With PBEsol on HSE06 geometries, we obtain for the H–B complex (H_i–B_Ga) in zinc blende GaAs (spin-1/2 defect with charge 0 in a roughly C_3v configuration) a total spin population on the As atoms of 0.64 electrons, a total spin population on the B atoms of 0.11 electrons, a total spin population on the Ga atoms of 0.14 electrons and a total spin population on the H atoms of 0.12 electrons.